Task: estimate the DFT (PBEsol) result for Al1 Mn2 Pt3 [P4mm].
Answer: E_form -0.37 eV atom⁻¹

Q: What does PET-OMAD-S (machine-learned potential) give for Br3 Pb1 Tl1 [Pm3̄m]?
A: The E_form is -0.85 eV atom⁻¹.

Q: What does r2SCAN+rVV10 give for GeBi4Se7 [P-3m1]?
A: The E_form is -0.39 eV atom⁻¹.

Q: What does DFT (PBEsol) give for As2 Ga6 N1 P3 [Pm]?
A: The E_form is -0.29 eV atom⁻¹.

Task: estimate the r2SCAN+D3(BJ) result for Se5 Ta3 Te1 [Cm].
Answer: E_form -0.83 eV atom⁻¹

Q: What does GAM give for beta2-Na₂UF₆?
A: The E_form is -3.35 eV atom⁻¹.

Task: estimate the r2SCAN-L result for C2 Ga1 Nb3 [P6₃/mmc] (remark: doubtful: it includes the strain energy of another functional's geometry).
Answer: E_form -0.64 eV atom⁻¹

Q: What does SevenNet-l3i5 (machine-learned potential) give for MgTi2Pt9 [P4/mmm]?
A: The E_form is -0.81 eV atom⁻¹.

Task: estimate the rVV10 result for Fe6Co2PtNi [P4mm] (remark: doubtful: it includes the strain energy of another functional's geometry).
Answer: E_form 0.00 eV atom⁻¹

Task: estimate the SOGGA11 result for In4Ga3P6Sb [R3m] (remark: doubtful: it includes the strain energy of another functional's geometry).
Answer: E_form -0.18 eV atom⁻¹

Q: What does r2SCAN+D4 give for Bi1 Cs1 Hg1 Na1 [R3m]?
A: The E_form is -0.31 eV atom⁻¹.

Task: estimate the BLYP result for Ag1 Rh7 [Fm3̄m].
Answer: E_form 0.14 eV atom⁻¹

Task: estimate the DFT-LDA result for Co5 Ni3 [Cmmm] (remark: doubtful: it includes the strain energy of another functional's geometry).
Answer: E_form 0.03 eV atom⁻¹

Task: estimate the SevenNet-0 (machine-learned potential) result for ZnSnO3 [Amm2].
Answer: E_form -1.37 eV atom⁻¹

Task: estimate the r2SCAN+rVV10 result for WTiMo2S8 [Imm2].
Answer: E_form -1.09 eV atom⁻¹

Q: What does MACE-MPA-0 (machine-learned potential) give for Ba1 La2 Nb2 O9 [I4/mmm]?
A: The E_form is -3.16 eV atom⁻¹.

Q: What does DFT (PBEsol) give for CdTiN2 [I-42d]?
A: The E_form is -0.77 eV atom⁻¹.

Q: What does DFT (PBEsol) give for Cu1 In2 Ni2 [P3̄m1]?
A: The E_form is -0.08 eV atom⁻¹.

Task: estimate the DFT (PBEsol) result for B6 Mn1 V1 [Cm].
Answer: E_form -0.41 eV atom⁻¹

Task: estimate the BEEF-vdW result for Cu1 Lu1 O2 [P6₃/mmc].
Answer: E_form -2.44 eV atom⁻¹

Q: What does rev-vdW-DF2 give for Sn2Ge2SeTe3 [Pm]?
A: The E_form is -0.21 eV atom⁻¹.

Q: What does HSE06 hybrid DFT give for Al1 Cs1 S2 [R3̄m]?
A: The E_form is -1.15 eV atom⁻¹.

Q: What does DFT (PBEsol) give for CsNa2VSe4 [I-42m]?
A: The E_form is -0.91 eV atom⁻¹.

Task: estimate the r2SCAN meta-GGA result for LaScAg2Cd2P4 [P3m1].
Answer: E_form -0.71 eV atom⁻¹